We ran TASK on an O vacancy with added NH near the interface of SiO2 on the polar faces of 4H-SiC (model 3) (0.8 Å into the amorphous SiO2 from interface 1, the Si face, (0001), of 4H-SiC against SiO2) (remark: one site in one model; one charge is only metastable; the passivant doesn't stay bonded at the defect; its rebonding leaves an atom further out short of a bond; the same calculation in HSE06 missed its lab check) and found that its transition level above valence band of 4H-SiC (+1/0) is -1.23 eV and its transition level above valence band of 4H-SiC (0/-1) is 3.35 eV.
We ran DFT-HSE06 on an interstitial O atom close to the interface between Al2O3 and 4H-SiC(0001) (interface 2, 4H-SiC(000-1) (C face) against a-Al2O3, site 0.5 Å into the Al2O3, nearest neighbours 3 Al for charge 0 and 4 Al for charge -2) (remark: one site in one model; includes a wider rearrangement of the stack; the defect moves or rebonds away from this site; not converged with the cell's size; its depth differs with its charge; this method missed its lab check) and found that its transition level above valence band of 4H-SiC (0/-2) is 1.23 eV, its transition level below conduction band of 4H-SiC (0/-2) is 1.91 eV, its transition level above valence band of amorphous Al2O3 (0/-2) is 3.46 eV and its transition level below conduction band of amorphous Al2O3 (0/-2) is 1.98 eV.